Computed values

r2SCAN meta-GGA predicts that an O atom (bonded to 2 In and 1 Zn; 3.61 Å from the defect) at an O vacancy (charge +2; the missing O was bonded to 1 In, 2 Ga and 1 Zn; nearest metals Ga at 2.1 Å, Ga at 2.2 Å, In at 2.5 Å, Zn at 2.8 Å and Ga at 3.7 Å) in low-density amorphous InGaZnO4 (5.53 g/cm³) (remark: such values missed their lab check; a learned potential made the glass) has a C_Q (e²qQ/h) of ¹⁷O of 4.67 MHz and an EFG asymmetry parameter η of 0.66. r2SCAN meta-GGA predicts that an O atom (bonded to 1 Ga and 2 Zn at 1.85 to 1.94 Å) (the lower in coupling of 2 such) in amorphous In-Ga-Zn oxide (In:Ga:Zn = 1:3:6) (defect-free, quenched sample 3) (remark: such values missed their lab check; a learned potential made the glass) has a C_Q (e²qQ/h) of ¹⁷O of 5.25 MHz and an EFG asymmetry parameter η of 0.17. LAK on r2SCAN geometries gives an O atom (bonded to 2 In and 2 Zn; 3.30 Å from the defect) at interstitial H (charge -1; as a hydroxyl; nearest metals In at 2.6 Å, Zn at 2.7 Å, In at 2.8 Å, Zn at 2.8 Å and Zn at 2.9 Å) in amorphous ternary oxide containing indium and zinc in a mole ratio of 1 to 2 (remark: such values missed their lab check; a learned potential made the glass; metals trap two of the electrons, and in HSE06 such forms are almost never as stable as charge +1; includes a lasting rearrangement of the glass) a C_Q (e²qQ/h) of ¹⁷O of 1.48 MHz. HSE06 on r2SCAN geometries predicts that an O atom (bonded to 2 In and 1 Ga; 3.06 Å from the defect) at interstitial H (charge -1; as a hydroxyl; nearest metals Ga at 2.5 Å, In at 2.5 Å, Ga at 2.5 Å, Ga at 2.8 Å and In at 2.9 Å) in amorphous ternary oxide containing indium and gallium in a mole ratio of 1 to 5 (remark: such values missed their lab check; a learned potential made the glass; metals trap two of the electrons, and in HSE06 such forms are almost never as stable as charge +1) has a C_Q (e²qQ/h) of ¹⁷O of 6.09 MHz.